crystal; case; theory; remark; result
amorphous SiO2 functionalized with 4.1 Si-CH3 groups per square nanometer; aniline adsorbed, 1.45 nm² cell; transition-state theory on rev-vdW-DF2//r2SCAN+rVV10; "not checked against measurements; one patch of a glass that a learned potential made; the slab may have a lower form"; "Arrhenius desorption activation energy of the intact molecule at 250 °C 0.64 eV; log10 of the rate coefficient for molecular desorption in s⁻¹ at 150 °C 9.2; log10 of the rate coefficient for molecular desorption in s⁻¹ at 250 °C 10.7; log10 of the rate coefficient for molecular desorption in s⁻¹ at 350 °C 11.7; log10 of the rate coefficient for molecular desorption in s⁻¹ at 450 °C 12.3"
low-density amorphous structure of InGaZnO4 at 5.24 grams per cubic centimetre; O atom (bonded to 2 In and 2 Zn at 1.93 to 2.28 Å), defect-free, quenched sample 3; HSE06 on r2SCAN geometries; "such values missed their lab check; a learned potential made the glass"; oxygen-17 quadrupolar coupling C_Q -2.36 MHz